SnSi4C5 in P3m1 (ε_biax = -3.6% in the (0001) plane, all other strains zero) was studied in GFN1-xTB (tight binding), where its lowest zone-center optical phonon frequency (negative if imaginary) equals 86.43 cm-1. Within DFT (PBE), HgZnTe2 in P-4m2 is found to have a lowest zone-center optical phonon frequency (negative if imaginary) of 29.73 cm-1. Within DFT (PBEsol), Cd3Hg3Se2Te4 in P3m1 is found to have a lowest zone-center optical phonon frequency (negative if imaginary) of 15.45 cm-1. ScInN2 in R-3m was studied in PET-MAD-S 1.6 (machine-learned potential), where its lowest zone-center optical phonon frequency (negative if imaginary) equals 104.9 cm-1.